Relaxed structures from a DFT study of Ti(CH3)2Cp adsorbed on Si/Ti-terminated Ti5Si3(0001)

They can include metastable forms and reference structures, such as a clean host or a free molecule. Learned potentials proposed many of the starting structures, and made any amorphous part.

A slab (C7H11Si36Ti55, net moment 1.7 μB), relaxed in rev-vdW-DF2 with the first 48 atoms held:
109
Lattice="12.894 0 0 -6.447 11.1665 0 0 0 25" pbc="T T F"
Si 6.447 0.807 6
Si 2.525 1.458 6
Si 10.369 1.458 6
Ti 0 1.858 6
Ti 4.838 2.793 6
Ti 8.056 2.793 6
Si 0 4.529 6
Si 3.922 5.18 6
Si 8.972 5.18 6
Ti 6.447 5.58 6
Ti -1.609 6.515 6
Ti 1.609 6.515 6
Si 6.447 8.251 6
Si -2.525 8.902 6
Si 2.525 8.902 6
Ti 0 9.303 6
Ti -4.838 10.237 6
Ti 4.838 10.237 6
Ti 4.298 0 7.276
Ti 8.596 0 7.276
Ti -2.149 3.722 7.276
Ti 2.149 3.722 7.276
Ti -4.298 7.444 7.276
Ti 4.298 7.444 7.276
Ti 1.609 0.929 8.552
Ti 11.285 0.929 8.552
Ti 6.447 1.864 8.552
Si 3.922 2.264 8.552
Si 8.972 2.264 8.552
Si 0 2.915 8.552
Ti 4.838 4.651 8.552
Ti 8.056 4.651 8.552
Ti 0 5.586 8.552
Si -2.525 5.987 8.552
Si 2.525 5.987 8.552
Si 6.447 6.637 8.552
Ti -1.609 8.373 8.552
Ti 1.609 8.373 8.552
Ti 6.447 9.308 8.552
Si -3.922 9.709 8.552
Si 3.922 9.709 8.552
Si 0 10.36 8.552
Ti 4.298 0 9.829
Ti 8.596 0 9.829
Ti -2.149 3.722 9.829
Ti 2.149 3.722 9.829
Ti -4.298 7.444 9.829
Ti 4.298 7.444 9.829
Ti 4.89 2.817 11.037
Si 10.337 1.475 11.089
Ti -0.001 1.814 11.075
Ti 8.031 2.821 11.085
Si 0 4.48 11.098
Si 3.904 5.199 11.073
Si 9.012 5.206 11.104
Ti 6.456 5.567 11.068
Ti -1.57 6.523 11.077
Ti 1.585 6.521 11.088
Si 6.449 8.227 11.083
Si -2.553 8.904 11.086
Si 2.551 8.912 11.079
Ti 0 9.264 11.06
Ti 4.851 10.248 11.072
Ti -4.865 10.266 11.089
Si 6.46 0.765 11.175
Si 2.569 1.49 11.192
Ti -2.153 11.108 12.441
Ti 10.735 3.714 12.543
Ti 2.161 3.771 12.527
Ti 4.294 7.436 12.537
Ti -4.298 7.475 12.535
Ti 2.192 11.148 12.534
Ti 4.888 4.645 13.417
Ti 1.616 8.36 13.44
Ti 6.435 9.346 13.428
Ti 11.311 0.906 13.451
Si 3.969 2.262 13.482
Ti 8.048 4.639 13.46
Ti 0.007 5.582 13.469
Ti -1.632 8.395 13.535
Si 0.006 2.887 13.625
Si -2.508 5.999 13.642
Si 0.016 10.329 13.57
Si 8.945 2.261 13.658
Si 2.508 6.01 13.709
Si 6.457 6.617 13.666
Si -3.961 9.75 13.658
Si 3.957 9.708 13.69
Ti 1.739 0.984 13.784
Ti 6.417 1.759 13.767
Ti -2.169 11.091 15.255
H 1.89 2.15 15.472
H 6.179 2.726 15.538
H -1.403 7.918 15.53
C 2.375 1.22 15.896
C 5.892 1.679 15.889
C -1.706 8.905 15.978
H -3.921 8.654 16.249
H 1.565 0.622 16.354
H 6.781 1.265 16.397
C -3.009 9.183 16.511
H 0.298 9.774 16.505
H 2.966 1.667 16.708
H 5.144 1.923 16.658
C -0.779 9.761 16.657
C -2.881 10.229 17.447
C -1.509 10.581 17.542
H -3.692 10.684 18.008
H 5.354 0.182 18.19

A slab (C7H11Si36Ti55, net moment 1.9 μB), relaxed in rev-vdW-DF2 with the first 48 atoms held:
109
Lattice="12.894 0 0 -6.447 11.1665 0 0 0 25" pbc="T T F"
Si 6.447 0.807 6
Si 2.525 1.458 6
Si 10.369 1.458 6
Ti 0 1.858 6
Ti 4.838 2.793 6
Ti 8.056 2.793 6
Si 0 4.529 6
Si 3.922 5.18 6
Si 8.972 5.18 6
Ti 6.447 5.58 6
Ti -1.609 6.515 6
Ti 1.609 6.515 6
Si 6.447 8.251 6
Si -2.525 8.902 6
Si 2.525 8.902 6
Ti 0 9.303 6
Ti -4.838 10.237 6
Ti 4.838 10.237 6
Ti 4.298 0 7.276
Ti 8.596 0 7.276
Ti -2.149 3.722 7.276
Ti 2.149 3.722 7.276
Ti -4.298 7.444 7.276
Ti 4.298 7.444 7.276
Ti 1.609 0.929 8.552
Ti 11.285 0.929 8.552
Ti 6.447 1.864 8.552
Si 3.922 2.264 8.552
Si 8.972 2.264 8.552
Si 0 2.915 8.552
Ti 4.838 4.651 8.552
Ti 8.056 4.651 8.552
Ti 0 5.586 8.552
Si -2.525 5.987 8.552
Si 2.525 5.987 8.552
Si 6.447 6.637 8.552
Ti -1.609 8.373 8.552
Ti 1.609 8.373 8.552
Ti 6.447 9.308 8.552
Si -3.922 9.709 8.552
Si 3.922 9.709 8.552
Si 0 10.36 8.552
Ti 4.298 0 9.829
Ti 8.596 0 9.829
Ti -2.149 3.722 9.829
Ti 2.149 3.722 9.829
Ti -4.298 7.444 9.829
Ti 4.298 7.444 9.829
Ti -0.002 1.831 11.049
Ti 8.02 2.815 11.041
Ti -4.869 10.257 11.037
Ti 4.858 10.252 11.045
Si 6.449 0.785 11.061
Si 10.334 1.477 11.145
Ti 4.873 2.816 11.052
Si 0.001 4.488 11.105
Si 3.896 5.194 11.073
Si 8.994 5.191 11.065
Ti 6.446 5.54 11.056
Ti -1.582 6.534 11.099
Ti 1.58 6.533 11.093
Si -2.569 8.928 11.121
Si 2.561 8.922 11.109
Ti -0.002 9.272 11.098
Si 2.557 1.476 11.157
Si 6.447 8.216 11.157
Ti 4.362 0.012 12.528
Ti -2.159 3.769 12.534
Ti 2.163 3.755 12.541
Ti 4.278 7.408 12.539
Ti 8.617 7.389 12.529
Ti 2.096 11.159 12.53
Ti 6.448 1.856 13.44
Ti 8.068 4.663 13.444
Ti 4.814 4.668 13.454
Ti 0.001 5.579 13.469
Ti -1.607 8.374 13.481
Ti 1.608 8.372 13.47
Si -3.899 9.701 13.538
Ti 11.309 0.899 13.562
Si 3.977 2.304 13.594
Si 8.926 2.299 13.563
Si 0 2.903 13.604
Si 6.442 6.578 13.6
Ti 6.459 9.361 13.649
Si 3.917 9.702 13.589
Ti 1.591 0.902 13.656
Si -2.478 6.012 13.745
Si 2.481 6.01 13.73
Si 0.002 10.309 13.749
H 2.904 0.856 15.414
H 9.983 1.206 15.434
H 7.199 8.265 15.397
Ti 12.865 0.04 15.783
C 1.942 0.947 15.977
C 6.634 9.048 15.963
C 10.782 0.973 16.16
H 1.944 1.944 16.439
H -1.019 2.92 16.363
H 5.795 8.534 16.453
C 11.699 1.912 16.729
H 2.086 0.198 16.791
H 7.365 9.326 16.758
H 3.784 10.059 16.776
C 4.374 10.954 16.957
C -0.539 1.275 17.8
C 5.356 11.133 17.948
H 0.256 1.703 18.408
H 5.663 10.393 18.684

A slab (C7H11Si36Ti55, net moment 1.5 μB), relaxed in rev-vdW-DF2 with the first 48 atoms held:
109
Lattice="12.894 0 0 -6.447 11.1665 0 0 0 25" pbc="T T F"
Si 6.447 0.807 6
Si 2.525 1.458 6
Si 10.369 1.458 6
Ti 0 1.858 6
Ti 4.838 2.793 6
Ti 8.056 2.793 6
Si 0 4.529 6
Si 3.922 5.18 6
Si 8.972 5.18 6
Ti 6.447 5.58 6
Ti -1.609 6.515 6
Ti 1.609 6.515 6
Si 6.447 8.251 6
Si -2.525 8.902 6
Si 2.525 8.902 6
Ti 0 9.303 6
Ti -4.838 10.237 6
Ti 4.838 10.237 6
Ti 4.298 0 7.276
Ti 8.596 0 7.276
Ti -2.149 3.722 7.276
Ti 2.149 3.722 7.276
Ti -4.298 7.444 7.276
Ti 4.298 7.444 7.276
Ti 1.609 0.929 8.552
Ti 11.285 0.929 8.552
Ti 6.447 1.864 8.552
Si 3.922 2.264 8.552
Si 8.972 2.264 8.552
Si 0 2.915 8.552
Ti 4.838 4.651 8.552
Ti 8.056 4.651 8.552
Ti 0 5.586 8.552
Si -2.525 5.987 8.552
Si 2.525 5.987 8.552
Si 6.447 6.637 8.552
Ti -1.609 8.373 8.552
Ti 1.609 8.373 8.552
Ti 6.447 9.308 8.552
Si -3.922 9.709 8.552
Si 3.922 9.709 8.552
Si 0 10.36 8.552
Ti 4.298 0 9.829
Ti 8.596 0 9.829
Ti -2.149 3.722 9.829
Ti 2.149 3.722 9.829
Ti -4.298 7.444 9.829
Ti 4.298 7.444 9.829
Ti 8.01 2.823 10.996
Ti 6.432 5.548 11.028
Si 6.442 0.78 11.142
Si 2.562 1.472 11.099
Ti -0.004 1.796 11.052
Ti 4.866 2.813 11.064
Si 3.888 5.189 11.139
Si 8.989 5.213 11.084
Ti -1.569 6.526 11.091
Ti 1.575 6.525 11.098
Si 6.436 8.197 11.121
Si -2.544 8.912 11.073
Si 2.54 8.905 11.083
Ti -0.003 9.279 11.071
Ti -4.859 10.238 11.073
Ti 4.859 10.237 11.082
Si 10.315 1.464 11.188
Si 0.013 4.481 11.165
Ti -2.16 3.76 12.389
Ti -4.27 7.472 12.511
Ti -2.151 11.123 12.539
Ti 2.111 11.089 12.517
Ti 2.158 3.716 12.55
Ti 4.221 7.436 12.554
Ti 1.571 0.887 13.436
Si 8.975 2.246 13.382
Ti -1.58 8.345 13.439
Si -0.035 2.854 13.532
Ti 8.004 4.621 13.485
Si 6.435 6.697 13.521
Ti 1.562 8.339 13.462
Ti 6.439 9.36 13.457
Ti 6.465 1.937 13.621
Si 3.918 2.237 13.608
Ti 4.972 4.583 13.553
Si -2.567 5.977 13.628
Si 2.461 5.963 13.716
Si -3.953 9.717 13.704
Si 3.931 9.715 13.68
Si -0.017 10.325 13.688
Ti 11.192 0.988 13.787
Ti -0.11 5.417 13.792
Ti 10.418 3.657 15.056
C 6.711 3.761 15.223
H 5.818 4.367 15.566
H 12.031 0.919 15.747
C 8.05 4.376 15.694
C 6.761 2.393 15.817
C 11.099 1.537 15.902
H 5.878 1.74 15.904
H -0.163 5.823 15.927
C -0.735 4.859 15.99
H 8.033 5.438 15.97
H 10.316 0.865 16.291
H -0.063 4.151 16.504
C 7.906 2.233 16.599
C 8.701 3.407 16.583
H 11.394 2.218 16.721
H -1.546 5.143 16.697
H 8.142 1.324 17.154
H 9.328 3.687 17.439
